First-principles data

Crystal; Symmetry; Case; experiment; Functional; Result
InAgGeSe4; I-4, #82; -; -; r2SCAN+rVV10; "density 5.59 g/cm3; energy relative to competing phases -16 meV per atom; E_coh per atom 3.39 eV/atom"
Rh4Ru7Li; P3m1, #156; -; -; PBEsol; "density 11.64 g/cm3; energy relative to competing phases 24 meV per atom; electronic DOS g(EF) 0.94 per eV per atom"
BeSiSe3; Cmc21, #36; nonmagnetic calculation; -; r2SCAN+rVV10; "density 4.14 g/cm3; E_coh per atom 3.95 eV/atom"
GaZnAsS; Pmm2, #25; -; -; r2SCAN; "density 4.71 g/cm3; energy relative to competing phases 109 meV per atom; E_coh per atom 3.14 eV/atom"
Co6MgGe6; P-62m, #189; -; -; r2SCAN; "density 8.12 g/cm3; energy relative to competing phases 47 meV per atom; E_coh per atom 4.19 eV/atom; electronic DOS g(EF) 0.32 per eV per atom"
TiSe7; P21/m, #11; -; -; r2SCAN+D4; "density 5.03 g/cm3; energy relative to competing phases 51 meV per atom; electronic DOS g(EF) 0.01 per eV per atom"
cuprous ferrite; I-4m2, #119; -; CuFeO2 (delafossite, R-3m): density = 5.41 g/cm³ (natural mineral); r2SCAN+U; "density 4.44 g/cm3; energy relative to competing phases 122 meV per atom"
Ba4Ca2NdAgHf8O24; P1; -; -; r2SCAN; "density 8.11 g/cm3; energy relative to competing phases 40 meV per atom"
V3Ta3Ti2O16; P1, #1; -; -; r2SCAN; "density 6.64 g/cm3; energy relative to competing phases 8 meV per atom; E_coh per atom 6.87 eV/atom"
D03 Mg3La; -; -; -; r2SCAN; "density 3.33 g/cm3; energy relative to competing phases -24 meV per atom; E_coh per atom 2.42 eV/atom; electronic DOS g(EF) 0.47 per eV per atom"
Na6O5PCl; F-43m, #216; -; -; r2SCAN+rVV10; "density 2.35 g/cm3; energy relative to competing phases 37 meV per atom; E_coh per atom 4.08 eV/atom"
B3AsSe2; R3m; -; -; r2SCAN+rVV10; "density 4.74 g/cm3; energy relative to competing phases 55 meV per atom; E_coh per atom 4.71 eV/atom"
V2O; P42/mnm, #136; -; -; r2SCAN; "density 5.82 g/cm3; energy relative to competing phases 167 meV per atom; E_coh per atom 5.43 eV/atom; electronic DOS g(EF) 0.27 per eV per atom"
SnHg2SiP4; I-4, #82; -; -; r2SCAN; "density 6.00 g/cm3; energy relative to competing phases 16 meV per atom; E_coh per atom 2.86 eV/atom"
Pt8Y8O27; Pmm2, #25; -; -; r2SCAN; "density 8.56 g/cm3; energy relative to competing phases 43 meV per atom; E_coh per atom 5.83 eV/atom"
Hf2Ca2OF12; Cm, #8; -; -; r2SCAN+rVV10; "density 3.72 g/cm3; energy relative to competing phases 222 meV per atom; E_coh per atom 5.59 eV/atom"
NiSi3P4; Pmn21, #31; -; -; r2SCAN; "density 3.20 g/cm3; energy relative to competing phases 14 meV per atom; E_coh per atom 4.31 eV/atom"
K3Tc4O12; P23; -; -; r2SCAN+rVV10; "density 4.38 g/cm3; energy relative to competing phases 92 meV per atom; E_coh per atom 5.09 eV/atom; electronic DOS g(EF) 0.32 per eV per atom"
SiTe2; P63/mmc; -; SiTe2 (CdI2 type, P-3m1): density = 4.39 g/cm³ (pycnometry); vdW-DF3-opt2; "density 5.98 g/cm3; energy relative to competing phases 235 meV per atom; electronic DOS g(EF) 0.57 per eV per atom"
AlInSe3S2; Cc, #9; -; -; r2SCAN; "density 3.96 g/cm3; energy relative to competing phases 81 meV per atom; E_coh per atom 3.40 eV/atom"
Li6Pd5As; P-62m; -; -; r2SCAN; "density 6.45 g/cm3; energy relative to competing phases 75 meV per atom; E_coh per atom 3.18 eV/atom; electronic DOS g(EF) 0.31 per eV per atom"
Ga2AgSi2AsP4; P1, #1; -; -; r2SCAN; "density 4.13 g/cm3; E_coh per atom 3.71 eV/atom"
W4Ta2Er4TlRbO24; P-1, #2; -; -; r2SCAN; "density 5.58 g/cm3; energy relative to competing phases 92 meV per atom"
lithium niobite; P63/mmc, #194; -; -; r2SCAN+rVV10; "density 5.80 g/cm3; energy relative to competing phases -123 meV per atom; E_coh per atom 6.16 eV/atom"